First-principles data

crystal; space group; case; functional; remark; result
MgScPdNi; F-43m; -; r2SCAN+rVV10; -; density of states within about 0.4 eV of the Fermi level 0.588 states/eV per atom
Cu1 In1 O3; R3m, no. 160; chlorine-on-oxygen substitution (site 3 of 3), 1 in 21; optB88-vdW; -; density of states within about 0.4 eV of the Fermi level 0.440 states/eV per atom
Yb2MnSe4; I41/amd; -; PBEsol; doubtful; "density of states within about 0.4 eV of the Fermi level 2.455 states/eV per atom; spin polarisation near the Fermi level 65.43 %"
Zr5Pb3As; P63/mcm; -; MVS; -; density of states within about 0.4 eV of the Fermi level 0.459 states/eV per atom
Pt5NiGe3; Cm; neutral Pt-on-Ge antisite (next to 1 Ni and 8 Pt), 27-atom cell; r2SCAN+SOC; -; density of states within about 0.4 eV of the Fermi level 0.445 states/eV per atom
La7 Mg1; Fm-3m, no. 225; neutral lanthanum-site vacancy (next to 10 La and 2 Mg), 32-atom cell; r2SCAN+SOC; -; density of states within about 0.4 eV of the Fermi level 1.331 states/eV per atom
Cu1 Fe3 Ni2; C2, no. 5; -; v2-sregTM; -; "density of states within about 0.4 eV of the Fermi level 0.812 states/eV per atom; spin polarisation near the Fermi level -57.78 %; largest spin moment on one atom 2.639 μB"
C6 Hf5 Ti1; P-3m1, no. 164; -; HSE06; -; density of states within about 0.4 eV of the Fermi level 0.102 states/eV per atom
Au3 Ca2 Sn1 Zn4; C222, no. 21; indium-on-gold substitution (8-fold site), 1 in 9; PBEsol; -; density of states within about 0.4 eV of the Fermi level 0.407 states/eV per atom
TiCrCo2; P4/mmm; -; PBEsol; -; "density of states within about 0.4 eV of the Fermi level 0.721 states/eV per atom; spin polarisation near the Fermi level 46.65 %; largest spin moment on one atom 2.111 μB"
Ir1 Sc1 Ti1; P31m, no. 157; manganese-on-titanium substitution, 1 in 9; HSE06; -; "density of states within about 0.4 eV of the Fermi level 0.670 states/eV per atom; spin polarisation near the Fermi level -1.39 %; net spin moment of the cell 0.347 μB; largest spin moment on one atom 4.278 μB"
Ti6Ir5; Cmmm; neutral Ir vacancy (site 1 of 3), 33-atom cell; r²SCAN; -; density of states within about 0.4 eV of the Fermi level 0.774 states/eV per atom